Ag$_3$NbSe$_2$Te$_2$ [Cmm2, #35] by r²SCAN (remark: without LO-TO splitting) -> top optical phonon 285 cm-1
AgCuBr$_6$ [P312, #149] by PBEsol -> lowest optical phonon at the zone centre (negative if imaginary) 51.08 cm⁻¹
LiCuHfBr$_6$ [R3, #146] by r²SCAN -> mean electronic relative permittivity 3.832, long-wavelength refractive index (mean over directions) 1.958, birefringence (extraordinary less ordinary index) -0.221
MgHfZn [P4/nmm, #129] by HISS -> density of states within about 0.2 eV of the Fermi level 0.422 states/eV per atom, shear modulus (Hill average) 51.91 GPa, Young's modulus (Hill average) 124.7 GPa, elastic constant C11 131.7 GPa, elastic constant C12 29.05 GPa, elastic constant C13 53.56 GPa
Cu$_3$Sn [P6$_3$/mmc, #194] by r²SCAN -> lattice constant a 5.537 Å, lattice constant c 4.239 Å, density 9.129 g/cm³, mean distance to the nearest neighbour 2.610 Å, shortest distance from Cu to its first shell of neighbours 2.572 Å, longest distance from Cu to its first shell of neighbours 2.965 Å; vs experiment: Cu3Sn (phase not stated): density 8.9 g/cm³ (298 K)
Ta$_2$Mn [P2$_1$/m, #11] by HSE06 (remark: without LO-TO splitting) -> top optical phonon 263 cm-1
TiNbSi2As2 [P4mm] by r²SCAN -> phonon-limited resistivity at 300 K 26.7 μΩ cm
PdAuNiSn$_2$ [P3m1, #156] by PBEsol -> lowest optical phonon at the zone centre (negative if imaginary) 61.20 cm⁻¹